According to transition-state theory on RPBE//r2SCAN+rVV10, the ligand transfer F* + Ga(NMe2)3 → NMe2* + GaF(NMe2)2, which hands NMe2 to a top Hf atom (originally bonded to 5 F and 1 O) on amorphous HfO2 with 6.7 F per nm² (1.19 nm² cell) (remark: r2SCAN+rVV10 missed its lab check on barriers; a higher saddle may lie on the way; a lower path may exist; one patch of a glass that a learned potential made; the products lie above the transition state; the surface is metastable, as it has a lower form) has a log10 of the rate constant of crossing the barrier in s⁻¹ (from the adsorbed state, 150 °C) of -3.7, a log10 of the rate constant of crossing the barrier in s⁻¹ (from the adsorbed state, 250 °C) of -0.4 and a log10 of the rate constant of crossing the barrier in s⁻¹ (from the adsorbed state, 350 °C) of 1.8.
At the transition-state theory on HSE06-D3(BJ)//r2SCAN+rVV10 with a ωB97M-V cluster correction level, the reaction SiH2Cl2(g) → SiH2Cl* + Cl* (dissociative adsorption; SiH2Cl goes to the Ge atom and Cl to the Si atom) at the two atoms of one dimer (bare Si and bare Ge) on H-passivated Si₀.₅Ge₀.₅(001)-2×1, except at the reaction site, pseudomorphic to Si with −2.0% in-plane strain (2.36 nm² cell) (remark: r2SCAN+rVV10 missed its lab check on barriers; a barrierless path may exist; one random arrangement of the alloy) shows a log10 of the rate constant of crossing the barrier in s⁻¹ (from the adsorbed state, 800 °C) of 10.4 and a log10 of the rate constant of crossing the barrier in s⁻¹ (from the adsorbed state, 1000 °C) of 10.6.
According to transition-state theory on RPBE//r2SCAN+rVV10, the etch step (*Si)2SiCl2 → the surface without it + SiCl2(g) (SiCl2 leaving; once the site has reacted with 1 HCl) on silicon (100)-(2×1) with a single chlorine on each dimer atom (1.18 nm² cell) (remark: r2SCAN+rVV10 missed its lab check on barriers; includes the strain of a crowded layer; the products lie above the transition state) has a log10 of the rate constant of crossing the barrier in s⁻¹ (25 °C) of -15.0, a log10 of the rate constant of crossing the barrier in s⁻¹ (250 °C) of -2.7 and a log10 of the rate constant of crossing the barrier in s⁻¹ (600 °C) of 3.9.
According to transition-state theory on HSE06-D3(BJ)//r2SCAN+rVV10 with a ωB97M-V cluster correction, the etch step (*O)3Si(SH) + HF(g) + H2O(g) → (*O)3SiF + H2O(g) + H2S(g) (HF replacing SH, with H2O as the proton's relay) on OH-terminated SiO₂(101) (α-cristobalite, single silanols, 4.9 OH nm⁻²) (1.63 nm² cell) (remark: r2SCAN+rVV10 missed its lab check on barriers) has a log10 of the rate constant of crossing the barrier in s⁻¹ (from the adsorbed state, 25 °C) of -10.1, a log10 of the rate constant of crossing the barrier in s⁻¹ (from the adsorbed state, 250 °C) of -1.0 and a log10 of the rate constant of crossing the barrier in s⁻¹ (from the adsorbed state, 600 °C) of 3.8.
At the transition-state theory on HSE06-D3(BJ)//r2SCAN+rVV10 level, the reaction N-Zr(C5H5)(NMe2)2* + NH3 → N-Zr(C5H5)(NH2)(NMe2)* + HNMe2 (co-reactant's ligand exchange; following N-H* + ZrCp(NMe2)3 → N-Zr(C5H5)(NMe2)2* + HNMe2; the grafted Zr is bonded to one NH of the surface) on beta-Si₃N₄ (0001) surface, 6.0 NH₂/nm² + 6.0 NH/nm² (1.50 nm² cell) (remark: r2SCAN+rVV10 missed its lab check on barriers) shows a log10 of the rate constant of crossing the barrier in s⁻¹ (from the adsorbed state, 300 °C) of 7.7 and a log10 of the rate constant of crossing the barrier in s⁻¹ (from the adsorbed state, 400 °C) of 8.5.
At the transition-state theory on rev-vdW-DF2//r2SCAN+rVV10 level, the reaction O-Hf(NEtMe)3* + H2O → O-Hf(NEtMe)2(OH)* + HNEtMe (co-reactant's ligand exchange; following O-H* + Hf(NEtMe)4 → O-Hf(NEtMe)3* + HNEtMe; the grafted Hf is bonded to one O and two OH of the surface) on hydroxylated (0001) surface of α-Al₂O₃ with a bridging OH density of 15.3 nm⁻² (1.37 nm² cell) (remark: r2SCAN+rVV10 missed its lab check on barriers) shows a log10 of the rate constant of crossing the barrier in s⁻¹ (from the adsorbed state, 300 °C) of 6.3 and a log10 of the rate constant of crossing the barrier in s⁻¹ (from the adsorbed state, 400 °C) of 7.3.
According to transition-state theory on RPBE//r2SCAN+rVV10, the etch step *NbO + *F → NbOF(g) (the Nb is an adatom, and takes F from the terrace) on Nb(110) with 3.3×10¹⁴ F/cm² on its terrace (1.23 nm² cell) (remark: not checked against measurements; its electronic state is in doubt; the products lie above the transition state) has a log10 of the rate constant of crossing the barrier in s⁻¹ (25 °C) of 4.8, a log10 of the rate constant of crossing the barrier in s⁻¹ (250 °C) of 8.4 and a log10 of the rate constant of crossing the barrier in s⁻¹ (600 °C) of 10.3.
According to transition-state theory on r2SCAN+rVV10, the reaction N (adatom) + Si (top layer) → N (top layer) + Si (adatom) (an adatom's exchange into the top layer) on 2×1-reconstructed clean Si(001) surface at +3.0% biaxial in-plane strain (2.51 nm² cell) (remark: not checked against measurements; a bare dimer is flat rather than buckled in some state; its electronic state is in doubt; on this stretched face a flat dimer may be lower) has a log10 of the rate constant of crossing the barrier in s⁻¹ (400 °C) of 3.7, a log10 of the rate constant of crossing the barrier in s⁻¹ (600 °C) of 5.9, a log10 of the rate constant of crossing the barrier in s⁻¹ (800 °C) of 7.2 and a log10 of the rate constant of crossing the barrier in s⁻¹ (1000 °C) of 8.1.
At the transition-state theory on HSE06-D3(BJ)//r2SCAN+rVV10 level, the etch step (*C)2SiF2 + HF(g) + H2O(g) → (*C)SiF3 + *CH + H2O(g) (HF breaking the Si-C back bond, with H2O as the proton's relay; once the site has reacted with 1 HF) on 4H-SiC(0001), with one H on each top Si atom (0.98 nm² cell) (remark: r2SCAN+rVV10 missed its lab check on barriers; on the hexagonally stacked one of this polytype's two terraces) shows a log10 of the rate constant of crossing the barrier in s⁻¹ (from the adsorbed state, 25 °C) of -31.9, a log10 of the rate constant of crossing the barrier in s⁻¹ (from the adsorbed state, 250 °C) of -13.9 and a log10 of the rate constant of crossing the barrier in s⁻¹ (from the adsorbed state, 600 °C) of -4.5.
According to transition-state theory on rev-vdW-DF2//r2SCAN+rVV10, the reaction SiH2CH3* → SiH* + CH4(g) (elimination from an adsorbed fragment; the group's CH3 leaves with one of its own H atoms) at the two atoms of one dimer (Ge-SiH2CH3 and Ge-H) on H/Ge(001)-(2×1), H-covered everywhere but the reaction site (2.56 nm² cell) (remark: not checked against measurements) has a log10 of the rate constant of crossing the barrier in s⁻¹ (from the start of the path, 300 °C) of -9.6, a log10 of the rate constant of crossing the barrier in s⁻¹ (from the start of the path, 400 °C) of -6.2 and a log10 of the rate constant of crossing the barrier in s⁻¹ (from the start of the path, 500 °C) of -3.7.
At the transition-state theory on rev-vdW-DF2//r2SCAN+rVV10 level, the reaction Ta(NMe2)5 → Ta(NMe2)4* + NMe2* (dissociative adsorption) on bare amorphous InGaZnO4 (1.16 nm² cell) (remark: r2SCAN+rVV10 missed its lab check on barriers; one patch of a glass that a learned potential made; other bonds change too) shows a log10 of the rate constant of crossing the barrier in s⁻¹ (from the adsorbed state, 100 °C) of 3.1, a log10 of the rate constant of crossing the barrier in s⁻¹ (from the adsorbed state, 200 °C) of 5.0, a log10 of the rate constant of crossing the barrier in s⁻¹ (from the adsorbed state, 300 °C) of 6.3 and a log10 of the rate constant of crossing the barrier in s⁻¹ (from the adsorbed state, 400 °C) of 7.2.
At the transition-state theory on rev-vdW-DF2//r2SCAN+rVV10 level, the reaction O-H* + AlCl3 → O-AlCl2* + HCl (first ligand exchange) on hydroxylated wurtzite ZnO(0001), with 5.6 bridging OH per nm² (1.08 nm² cell) (remark: r2SCAN+rVV10 missed its lab check on barriers; the polar slab has an unscreened field) shows a log10 of the rate constant of crossing the barrier in s⁻¹ (from an intermediate, 100 °C) of -13.5, a log10 of the rate constant of crossing the barrier in s⁻¹ (from an intermediate, 200 °C) of -7.7, a log10 of the rate constant of crossing the barrier in s⁻¹ (from an intermediate, 300 °C) of -3.9 and a log10 of the rate constant of crossing the barrier in s⁻¹ (from an intermediate, 400 °C) of -1.2.
At the transition-state theory on HSE06-D3(BJ)//r2SCAN+rVV10 level, the reaction Te (adatom) + Si (top layer) → Te (top layer) + Si (adatom) (an adatom's exchange into the top layer) on 2×1-reconstructed clean Si(001) surface at +1.5% biaxial in-plane strain (2.44 nm² cell) (remark: not checked against measurements; a bare dimer is flat rather than buckled in some state; a lower path may exist; a structure isn't fully relaxed; on this stretched face a flat dimer may be lower) shows a log10 of the rate constant of crossing the barrier in s⁻¹ (400 °C) of -4.4, a log10 of the rate constant of crossing the barrier in s⁻¹ (600 °C) of -0.3, a log10 of the rate constant of crossing the barrier in s⁻¹ (800 °C) of 2.2 and a log10 of the rate constant of crossing the barrier in s⁻¹ (1000 °C) of 4.0.
According to transition-state theory on ωB97M-V//r2SCAN+rVV10, the ligand transfer O* + SF4 → O-SF3* + F*, which hands F to a top In atom (originally bonded to 5 O) on In₂O₃ (bixbyite), (111) surface, no adsorbates (1.78 nm² cell) (remark: not checked against measurements; a lower path may exist; the ligand ends on another atom) has a log10 of the rate constant of crossing the barrier in s⁻¹ (from the adsorbed state, 150 °C) of 11.0, a log10 of the rate constant of crossing the barrier in s⁻¹ (from the adsorbed state, 250 °C) of 11.2 and a log10 of the rate constant of crossing the barrier in s⁻¹ (from the adsorbed state, 350 °C) of 11.4.
According to transition-state theory on rev-vdW-DF2//r2SCAN+rVV10, the reaction Si2H6(g) → Si2H5* + H* (dissociative adsorption) at the two atoms of one dimer (bare Si and bare Si) on clean Si0.75Ge0.25(001)-2×1, strained to the lattice of Si (−1.0%) (2.36 nm² cell) (remark: r2SCAN+rVV10 missed its lab check on barriers; one random arrangement of the alloy) has a log10 of the rate constant of crossing the barrier in s⁻¹ (from the adsorbed state, 800 °C) of 10.6 and a log10 of the rate constant of crossing the barrier in s⁻¹ (from the adsorbed state, 1000 °C) of 10.7.